At the r2SCAN level, a complex of vanadium at the silicon position and the carbon self-interstitial in 4H-silicon carbide (4H polytype, charge -1, C3v symmetry, local vibrational mode: the only one, an asymmetric C-C-V stretch) shows a harmonic isotope shift ν(¹³C) − ν(¹²C) for substitution of the defect C atom of -43.3 cm-1 and a ¹²C→¹³C isotope shift of the harmonic frequency for one C atom 1.38 Å from the defect's C of -15.4 cm-1. According to r2SCAN, Y on Zr's site next to interstitial H in HfZrO4 [Pc] (polar orthorhombic phase, Hf and Zr in alternate (001) planes, charge 0, C1 symmetry, local vibrational mode: the highest of 3, mainly a stretch of O-H) has a H→D isotope shift of the defect's harmonic vibrational frequency of -974.9 cm-1, a ν(H)/ν(D) (harmonic, H → D at the defect) of 1.375 and a Δω$_{harm}$ (¹⁶O → ¹⁸O at an O site 0.97 Å from the defect H) of -11.2 cm-1. At the r2SCAN level, a complex of indium at the gallium position and hydrogen in an interstitial position (In$_\text{Ga}$–H$_\text{i}$) in GaN (gallium nitride) (charge +1, Cs symmetry, local vibrational mode: the 5th highest of 6, mostly of atoms other than the defect's H, in a phonon gap) (remark: its lab check passed, but had no case like this) shows a harmonic wavenumber shift Δν for ¹⁵N-for-¹⁴N substitution at one nitrogen atom 1.03 Å from the defect's hydrogen of -12.1 cm-1. According to r2SCAN, interstitial H next to interstitial N in wurtzite AlN [P63mc] (charge 0, C1 symmetry, local vibrational mode: the 4th highest of 4, a bend or wag of H across its bond to N) has a ν$_{harm}$(¹⁵N) − ν$_{harm}$(¹⁴N) for isotopic substitution of the defect N of -0.9 cm-1.